Simulation summary

tetragonal Ti3Si(001) (space group P42/n), terminated by Ti (out of TiSi), with Si (out of TiSi) and Ti beneath
functional: DFT (r2SCAN)
scalar surface stress ½ Tr f (positive if tensile): 1.0 N/m

monoclinic MgGeI4 (space group C2/m)
functional: r²SCAN+rVV10
1L electron affinity: 3.27 eV
layer thickness between outermost atomic planes: 3.44 Å
relaxation strain of the exfoliated layer: 0.0 %
bulk layer spacing d: 6.88 Å
minimum interlayer atom–atom distance: 4.18 Å

ZrMn4Al (space group F-43m), (110) surface, ending in 2 Mn over ZrMn2Al
functional: DFT (r2SCAN)
work function Φ: 3.8 eV

monoclinic niobium tetrachloride(001) (space group C2/m), terminated by 2 Cl, with Cl beneath, from the bulk band edges
functional: r²SCAN+rVV10
valence band maximum below the vacuum level: 6.8 eV

AgMgBr4 (space group P-1)
functional: r²SCAN+rVV10
closest Ag–Br contact distance: 2.61 Å
closest Mg–Br contact distance: 2.61 Å

cubic CsNbN2(110) (space group Fd-3m), terminated by half a plane of N, with CsNbN beneath, from the bulk band edges
functional: DFT (r2SCAN)
E_vac − E_CBM: 0.7 eV

trigonal Mo(PO4)2 (space group P-3m1)
functional: r²SCAN+rVV10
exfoliation energy (E_exf): 53.7 meV/Å²
E_exfoliation: 112 meV atom⁻¹
single-layer ionisation potential: 10.02 eV
1L electron affinity: 8.78 eV
layer thickness between outermost atomic planes: 6.42 Å

Al4C2SeS (space group I-4), interstitial H
functional: r²SCAN with HSE06 band edges
(−1/+1) defect level above the top of the valence band: 1.87 eV
(−1/+1) defect level below the bottom of the conduction band: 0.42 eV

triclinic NH4Zn4(NH3)(PO4)3(01-1) (space group P-1), terminated by H (out of H2O), with O, HO (out of H2O) and N beneath
functional: DFT (r2SCAN)
position of filled surface states above the valence band edge: 0.57 eV
scalar surface stress ½ Tr f (positive if tensile): 0.5 N/m

Nd3ReO7 (space group Cmcm), (110) surface, ending in O over O and Nd, from the bulk band edges
functional: DFT (r2SCAN)
remark: 4f levels left out
E_vac − E_CBM: 2.2 eV

beta-gallium oxide, C-C pair (C_{O}–C_{O})
functional: hybrid DFT (HSE06)
total spin moment for q = +2: 0 μ_B
total spin moment for q = +1: 1 μ_B
total spin moment for q = -1: 1 μ_B
total spin moment for q = -2: 0 μ_B

tetragonal CuAuAl2Te4(102) (space group I-4), Te-terminated, with CuAuAl2Te3 beneath, from the bulk band edges
functional: hybrid DFT (HSE06)
E_vac − E_CBM: 3.6 eV

Sc2Te1.875Se1.125 (space group Fddd), random solid solution
functional: hybrid DFT (HSE06)
theoretical bandgap: 0.8 eV

Cu2O (space group Pn-3m), Cl on O's site next to Zn on Cu's site
functional: hybrid DFT (HSE06)
remark: the host may rearrange around Cl_O(-1)
binding energy Eb for Cl_{O}′ + Zn_{Cu}^• -> (Cl_{O}–Zn_{Cu})^× (positive = bound): 1.01 eV

tetragonal AgGaGeSe4(001) (space group I-4), Ge-terminated, with 2 Se beneath, from the bulk band edges
functional: hybrid DFT (HSE06)
E_vac − E_CBM: 3.7 eV

orthorhombic ordered Ba0.75Sr0.25O(010) (space group Cmmm), BaSrO2-terminated, with Ba2O2 beneath, from the bulk band edges
functional: hybrid DFT (HSE06)
E_vac − E_CBM: 0.7 eV

Na3As-type lithium phosphide(10-10), terminated by half a plane of Li, with Li2P beneath
functional: DFT (r2SCAN)
displacement of surface lithium atoms away from the middle of the slab: -0.07 Å

monoclinic AgSiTeO6(010) (space group C2/c), Si-terminated, with 2 O and 2 O beneath, from the bulk band edges
functional: DFT (r2SCAN)
E_vac − E_CBM: 5.5 eV

aragonite calcium carbonate (space group Pnma), Cu in an interstitial position (Cu_{i})
functional: hybrid DFT (HSE06)
(+1/+2) defect level above the top of the valence band: 1.54 eV
(+1/+2) defect level below the bottom of the conduction band: 4.68 eV
(−1/+1) defect level above the top of the valence band: 5.44 eV
(−1/+1) defect level below the bottom of the conduction band: 0.77 eV

zircon (ZrSiO4), P-N pair (P_{Si}–N_{O})
functional: DFT (r2SCAN)
(+1/+2) defect level above the top of the valence band: -0.01 eV
(0/+1) defect level above the top of the valence band: 0.92 eV
(−2/0) defect level above the top of the valence band: 5.20 eV

monoclinic gallium niobate (space group C2/m), substitutional F on the O site (F_{O}), Wyckoff 4i, at 0.14 0 0.02 in direct coordinates
functional: r²SCAN with HSE06 band edges
remark: further charges may be stable
(0/+1) defect level above the top of the valence band: 4.09 eV
(0/+1) defect level below the bottom of the conduction band: 1.03 eV

orthorhombic Ca5MgIn6(011) (space group Immm), In-terminated, with Ca and In beneath
functional: DFT (r2SCAN)
work function Φ: 3.4 eV

gamma-Nb4N3(100) (space group I4/mmm), Nb4N3-terminated, with Nb4N3 beneath
functional: DFT (r2SCAN)
work function Φ: 3.1 eV

monoclinic Ba7B4S13(110) (space group C2/c), terminated by half a plane of Ba2S2, with S beneath, from the bulk band edges
functional: hybrid DFT (HSE06)
valence band maximum below the vacuum level: 6.2 eV